DFT results

the dissociative step Si2H6* → 2 SiH3* on the Si-terminated TaSi2(10-12) slab precovered to 9.2 Cl nm⁻² (1.53 nm² of surface per periodic cell) was studied in rev-vdW-DF2 (remark: this method missed its lab check on clean surfaces' barriers; the surface itself rearranges; the layer rearranges into a higher form than its reference, and a lower one may exist; the layer has a lower arrangement that the search missed; counts from the reactant's rearranged layer; the top may be too high, as its layer is in a higher form than the reactant's; may include a further rebuilding of the surface; the layer is metastable; only an estimate, as no saddle converged), where its activation barrier for the back reaction starting from separately adsorbed products equals 1.48 eV.
Within RPBE ΔSCF on r²SCAN+rVV10 geometries, a Ru atom (bonded to 7 C, and to Ta of the surface) of intact adsorbed Ru(EtCp)2 on bare cubic TaN(100), distorted (coverage 0.65 per nm²) (remark: not checked against measurements; the thin slab distorts; the surface is metastable, as it has a lower form; a lower magnetic state wasn't used; partly dissociated, with a bond stretched by over 18%; the slab is probably too thin, so it may be 0.4 eV off; a bond of the surface opens; less sure for a transition metal in a compound) is found to have a core-level Ru 3d5/2 binding-energy shift (relative to Ru bonded to 10 C in gaseous Ru(EtCp)2, after adding the adsorbate-free surface's work function) of -2.71 eV.
A defect pair of Hf at the Al position and N at the O position in rhombohedral AlLaO3 (R-3c, No. 167) (charge 0, atom: N with 1 Al at 1.86 Å, 1 Hf at 1.98 Å and 4 La at 2.51 to 2.91 Å, part of the defect) was studied in HSE06 ΔSCF on r²SCAN geometries (remark: such values missed their lab check), where its N 1s core-level shift with respect to N_O in the -1 charge state equals 0.48 eV.
Interstitial Ru in 4H-SiC (P63mc) (4H polytype, charge +1, spin 1/2, about Cs symmetry, nucleus: Si with 4 C at 1.78 to 2.01 Å and 1 Ru at 2.17 Å, 2.17 Å from the atom with the most spin, mean of 2 alike) was studied in r²SCAN on HSE06 geometries, where its spin density integrated over the atom's Voronoi cell equals 0.038 electrons.
Within DD-PBE0 on HSE06 geometries, a defect pair of C at the O position and Zn at the Al position in α-Al2O3 (R-3c, No. 167) (charge +2, spin 1/2, about C1 symmetry, nucleus: C with 2 O at 1.41 to 1.42 Å, 1 Zn at 2.11 Å and 1 Al at 2.18 Å, part of the defect and with the most spin) is found to have an A_iso(¹³C) of 117 MHz, a ¹³C anisotropic hyperfine parameter b (A∥ = a + 2b) of 72.1 MHz and a spin density integrated over the atom's Voronoi cell of 0.614 electrons.
Within rev-vdW-DF2, CH3CHO* dissociation to CH3CO* + H* on the RuAl(110) surface exposing both Al and Ru (remark: not checked against measurements) is found to have a ΔE_rxn (species adsorbed separately) of -0.60 eV.
Within optB88-vdW//rev-vdW-DF2, the surface step cod* + O* → cyclo[CH2CH2CHCHCH2CHCHCH]* + OH* on Pt(111) (cod: 1,5-cyclooctadiene) (remark: not checked against measurements) is found to have a ΔE_rxn (species adsorbed separately) of -0.24 eV.
Within r²SCAN+rVV10, P/Mg(0001) (single adatom) is found to have a shortest distance to an Mg atom at the most stable adsorption site of 2.44 Å, a height above the topmost atom of the clean surface at the most stable adsorption site of 1.42 Å and a size of the adatom's Hirshfeld spin moment at its lowest-energy binding site of 0.00 μB.